First-principles data

Y4Pt4GaSn (P4/mnc) by PBEsol → volume per atom 20.9 Å^3/atom